Q: What does ωB97M-V/SMD//B3LYP-D4 with 12 explicit outer waters and a learned potential's vibrations give for the aqueous conversion of [TiO(C3H4O3)(OH)2]²⁻ (trigonal bipyramidal, singlet, ligand bound by 1 alcohol O and 1 carboxyl O) to [Ti(C3H4O3)(OH)4]²⁻ (octahedral, singlet, ligand bound by 1 alcohol O and 1 carboxyl O) (balanced by liquid water; ligand, in any protonation state: L-lactate) (remark: not checked against measurements; unsure by about 10 kJ/mol)?
A: The standard Gibbs energy change at 25 °C is 10.0 kJ mol⁻¹.

Task: estimate the HSE06 hybrid DFT result for B substituting for Mg next to Sc substituting for Mg in periclase (magnesium oxide) (charge -1, spin 1/2, about Cs symmetry, nucleus: O with 5 Mg at 2.05 to 2.21 Å and 1 Sc at 2.13 Å, 2.96 Å from the atom with the most spin).
Answer: ¹⁷O Fermi contact term -16.9 MHz, ¹⁷O dipolar hyperfine coupling T (A∥ = a_iso + 2T) -4.33 MHz, e²qQ/h for ¹⁷O -1.25 MHz, electric field gradient asymmetry parameter 0.38, ∫(ρ↑ − ρ↓) dV over the atom's Voronoi cell 0.032 electrons and site-projected net spin of s character (PAW sphere) 0.002 electrons

Q: What does ωB97X-D3(BJ) give for the abstraction by NH2 in the gas phase, Al(CH3CH(CH3)O)(CH3)2 + NH2 → Al(CH3C(CH3)O)(CH3)2 + NH3?
A: The reacting C-H bond length in reactant 1 is 1.11 Å, the Mayer's bond order for the reacting carbon-hydrogen bond in the first-listed reactant is 0.92, the Hirshfeld charge of Al in the first reactant is 0.61 e and the reaction-centre C charge in the first reactant by Hirshfeld partitioning is 0.03 e.

Task: estimate the LAK on r2SCAN geometries result for an O atom (bonded to 3 Ga; 2.90 Å from the defect) at interstitial H (charge -1; as H on metal; nearest metals Ga at 1.6 Å, Ga at 2.3 Å, Ga at 2.8 Å, Ga at 2.9 Å and Zn at 3.0 Å) in a-GaZnO (Ga:Zn = 5:1) (remark: such values missed their lab check; a learned potential made the glass; usually not the lowest form at this charge).
Answer: NQCC C_Q for ¹⁷O 5.70 MHz

Q: What does r2SCAN + Landauer transport give for Co in place of Ti at the (113) twin boundary in C54-phase TiSi2 (1.4 solute atoms per nm², with a the shortest axis and c the longest) (remark: this method missed its lab check on pure metals' clean boundaries; may not be converged)?
A: The increase in resistance-area product over the clean boundary is 0.19 fΩ m², the areal resistance is 1.87 fΩ m², the mean electron reflectance is 52.8 % and the G/A (Landauer) is 0.2832 ×10¹⁵ S/m².

Q: What does HSE06 hybrid DFT give for an N dangling bond (backed by two Si) with added H near the interface of Si3N4 on the polar faces of GaN (2.7 Å deep in a-Si3N4 on Ga-face GaN (0001), interface 1) (remark: one site in one model; the carrier is trapped on other atoms nearby; a lower structure may be missing; a form with H as a separate proton is probably lower; not checked against measurements)?
A: The detachment energy of hydrogen as a free atom, with the charge state staying at 0 is 4.91 eV.

Q: What does DD-PBE0 on HSE06 geometries give for an In substitutional next to a Te substitutional in silicon-I (charge 0, spin 1/2, about C3v symmetry, nucleus: Si with 4 Si at 2.35 to 2.36 Å, 5.77 Å from the atom with the most spin, mean of 6 alike) (remark: the cell is far too small for this state; the isotropic part lacks core polarization)?
A: The ²⁹Si isotropic hyperfine coupling constant is -21.5 MHz and the A_dip(²⁹Si) (A∥ = A_iso + 2A_dip) is -0.34 MHz.

Q: What does TASK give for an O vacancy near the interface of HfO2 on Si(001) (6.5 Å into the amorphous HfO2 from interface 1, the upper (001) face of Si against HfO2) (remark: one site in one model; one charge is only metastable; the same calculation in HSE06 missed its lab check)?
A: The trap energy E_T − E_V for the +1/0 transition, referenced to the Si valence band is 1.26 eV.

Task: estimate the r2SCAN+rVV10//rev-vdW-DF2 result for the reaction C2H2* → 2 CH* on Al/Co-terminated CoAl(110) precovered with 4.4 AlCl per nm² (0.91 nm² cell) (remark: the same calculation in rev-vdW-DF2 missed its lab check on clean surfaces' barriers; the barrier may be too high, as the path starts above the reactants' lowest state; any barrier to entering the layer is left out; the slab's lower magnetic state isn't used).
Answer: energy of the activated complex relative to the reactant in the gas phase -1.71 eV

Task: estimate the rev-vdW-DF2 result for the band of the twist of NH2 bonded to Hf and Si (mixed with the rock of NH2 bonded to Hf and Si; one mode per cell) at the reacting site before the step N-Hf(NH2)(NEtMe)2* + NH3 → N-Hf(NH2)2(NEtMe)* + HNEtMe (earlier: Hf(NEtMe)4 binds at N-H and loses NEtMe as HNEtMe, then NH3 replaces the grafted group's NEtMe with NH2, releasing HNEtMe) on β-Si3N4(0001) with 6.0 NH2 and 6.0 NH per nm² (1.5 nm² cell) (remark: such values missed their lab check in r2SCAN+rVV10).
Answer: harmonic vibrational wavenumber ν̃ 896 cm-1

Q: What does r2SCAN meta-GGA give for an In atom (bonded to 4 O; 3.65 Å from the defect) at an O vacancy with one H 2.6 Å away (charge -1; as H on metal; the missing O was bonded to 4 In; the metals nearest to the vacant site are In at 1.8 Å, In at 2.1 Å, In at 2.3 Å, In at 3.0 Å and In at 3.9 Å) in a-In2O3 (remark: such values missed their lab check, which had only other elements; a learned potential made the glass; it may ionize in a larger cell; metals trap two of the electrons, and in HSE06 such forms are almost never as stable as charge +1)?
A: The ¹¹⁵In NMR quadrupolar coupling parameter C_Q is 388 MHz and the quadrupolar asymmetry parameter η_Q is 0.31.

Q: What does LAK on r2SCAN geometries give for a Zn atom (bonded to 5 O at 1.99 to 2.29 Å) in amorphous mixed oxide of indium, gallium and zinc in the atomic proportions 1:4:1 (melt-quench model no. 6, without defects) (remark: such values missed their lab check; a learned potential made the glass)?
A: The ⁶⁷Zn quadrupole coupling constant (C_Q) is 15.8 MHz.

Task: estimate the r2SCAN+rVV10 result for the reaction O-InEt2* + H2O → O-InEt(OH)* + C2H6 (co-reactant's ligand exchange; following O-H* + InEt3 → O-InEt2* + C2H6; the grafted In is bonded to one O and one OH of the surface) on hydroxylated wurtzite ZnO(0001), with 5.6 bridging OH per nm² (1.08 nm² cell) (remark: the polar slab has an unscreened field).
Answer: d_In-O (new bond, final state) 2.10 Å and d_H-O (new bond, final state) 0.97 Å

Q: What does HSE06 hybrid DFT give for Co substituting for Hf in hafnium silicate (space group I4_1/amd, no. 141) (charge +1, spin 3, about C1 symmetry, nucleus: O with 1 Si at 1.72 Å and 1 Hf at 2.41 Å, 2.34 Å from the atom with the most spin) (remark: a lower, rearranged state exists; the ground state is unsure)?
A: The oxygen-17 hyperfine interaction tensor eigenvalue closest to zero is 4.91 MHz, the intermediate-magnitude principal value of the ¹⁷O hyperfine tensor is 8.13 MHz, the ¹⁷O principal hyperfine coupling constant (largest in magnitude) is -55.0 MHz and the core-polarisation term of the isotropic ¹⁷O HFCC is 18.4 MHz.

Task: estimate the RPBE on rescaled r2SCAN geometries result for the substitutional-interstitial W-N pair (W on the Mo site) in molybdenum (space group Im-3m, no. 229) (108-site supercell, pair separation 3.55 Å, 2 common host neighbors, N coordinated by 6 Mo) (remark: not checked against measurements).
Answer: binding energy E_b (positive values indicate an attractive interaction) -0.011 eV

Task: estimate the ωB97M-V/C-PCM//B3LYP-D4 result for Ge–O bond cleavage of the Ge(GeH3)(OH)2–OGeH3 cluster (native GeOx model) by HF in water (3 additional explicit H₂O, etchant at 1 mol L⁻¹, associative reaction path) (remark: this method missed its lab check).
Answer: Gibbs free energy of the reactant complex relative to the separated reactants at 25 °C 18.5 kJ mol⁻¹, G_rel of the 1st TS (forming Ge–F bond, 25 °C, zero at separated reactants) 59.2 kJ mol⁻¹, Gibbs free energy of the first intermediate (adduct) relative to the separated reactants at 25 °C 13.0 kJ mol⁻¹, G(INT2, adduct) − G(separated reactants) at 25 °C 44.8 kJ mol⁻¹, ΔG(separated reactants → adduct IM3) at 25 °C 12.1 kJ mol⁻¹ and ΔG(TS4) vs. separated reactants (Ge–O cleavage, 25 °C) 15.8 kJ mol⁻¹

Q: What does HSE06-D3(BJ)//r2SCAN+rVV10 give for a neutral In atom on Si's site in clean Si(001)-2×1 with a top layer of P (simulation box cross-sectional area: 2.36 nm2) (remark: r2SCAN+rVV10 missed its lab check; includes a rearrangement of the surface; its electronic state is in doubt)?
A: The segregation energy, ninth to third atomic layer beneath a dimer row, negative values favorable is 0.20 eV.

Q: What does r2SCAN meta-GGA give for an O atom (of a hydroxyl; neighbours Zn at 2.03 Å (which has 4 O), In at 2.15 Å (6 O), In at 2.29 Å (6 O); H at 1.011 Å; 1.01 Å from the defect) at interstitial H (charge +1; as a hydroxyl; nearest metals In at 2.6 Å, Zn at 2.7 Å, In at 2.7 Å, Ga at 2.7 Å and In at 3.0 Å) in amorphous mixed oxide of indium, gallium and zinc in the atomic proportions 2:1:2 (remark: such values missed their lab check; a learned potential made the glass)?
A: The NQCC C_Q for ¹⁷O is -4.13 MHz and the quadrupolar asymmetry parameter η_Q is 0.37.

Q: What does PBEsol ΔSCF on r2SCAN+rVV10 geometries give for a surface Hf atom (bonded to 6 O, and to O of the adsorbate; 1.1 Å below the adsorbate-free surface's top heavy atom) beside intact adsorbed iPrOH on hydroxylated monoclinic HfO2(001) surface (7.6 bridging OH/nm²) (adsorption density 0.95 nm⁻²) (remark: its lab check passed, but had no case like this; its calibration, in a metal, may not carry over; less sure for a transition metal in a compound)?
A: The E_B(Hf 4f7/2) (adsorbate-free surface E_vac = 0, calibrated to one experimental line) is 21.05 eV.

Task: estimate the r2SCAN meta-GGA result for an In atom (with a share of the trapped electrons; neighbours O at 2.07, 2.25, 2.27 and 2.30 Å; nearest metal In at 2.75 Å; 1.87 Å from the defect) at an O vacancy with one H 2.5 Å away (charge -1; as H on metal; the missing O was bonded to 3 In; the metals nearest to the vacant site are In at 1.6 Å, In at 1.9 Å, In at 2.2 Å, Ga at 3.2 Å and In at 3.5 Å) in a-InGaO (In:Ga = 1:1) (remark: a learned potential made the glass; metals trap two of the electrons, and in HSE06 such forms are almost never as stable as charge +1).
Answer: n_s(defect) − n_s(no defect) within the same atom's sphere 0.10

Q: What does BEEF-vdW on rescaled rev-vdW-DF2 geometries give for interstitial S in the subsurface of Si-terminated IrSi(011) (cell convention b < a < c, S, 1.3 nm⁻², most stable site located 2.15–4.3 Å under the surface) (remark: the same calculation in rev-vdW-DF2 missed its lab check on pure metals; a whole plane shifted sideways, so it may depend on the slab's size)?
A: The ΔE_abs of S vs. gas-phase H2S − H2 (negative = exothermic) is 2.79 eV and the energy difference ΔE with respect to S at the surface adsorption site is 3.84 eV.

Task: estimate the HSE06 + one-dimensional multiphonon theory result for Fe substituting for Ti in anatase titanium dioxide (overall spin moment 4 μB when the defect charge is +2, 3 μB when it is +1) (remark: the same atoms are lower as another defect; the spin is unsure; the carrier changes its orbital on the way; from an extrapolated curve; other routes probably dominate; such values missed their lab check badly, and real capture can be far faster).
Answer: direct multiphonon electron capture cross-section at 300 K, charge state +2 2.6e-21 cm², direct multiphonon electron capture cross-section at 150 K, charge state +2 4.9e-22 cm², direct multiphonon electron capture cross-section at 450 K, charge state +2 1.8e-20 cm², electron capture coefficient C_n at 300 K by direct multiphonon capture, initial charge state +2 3.2e-14 cm³/s and E_σ for electron capture near 300 K, initial charge state q = +2 0.10 eV

Q: What does r2SCAN-D4/SMD//B3LYP-D4 give for Al-P bond breaking by H2O in the water-solvated Al(OH)2(H2O)-PH2 cluster model of AlP (hydrolysis in pure H₂O, 3 explicit waters in addition to the reactants) (remark: this method missed its lab check; includes the metal's uptake of water; the metal may hold too few waters)?
A: The Gibbs free energy of the reactant complex relative to the separated reactants at 25 °C is -24.9 kJ mol⁻¹, the ΔG(TS) relative to separated reactants (Al–P bond breaking, H transfer, 25 °C) is 22.2 kJ mol⁻¹ and the free energy of the product complex with respect to the isolated reactants at 25 °C is -93.6 kJ mol⁻¹.

Q: What does PW6B95-D3(BJ)//ωB97X-D3(BJ) (ωB97X-V for some structures) give for the reactant complex of the gas-phase oxidative addition Ru(PhEt) + SiHCl3 → RuH(SiCl3)(PhEt) (triplet; PhEt: ethylbenzene) (remark: not checked against measurements)?
A: The H − H(separated reactants) at 298 K is -21.2 kJ mol⁻¹.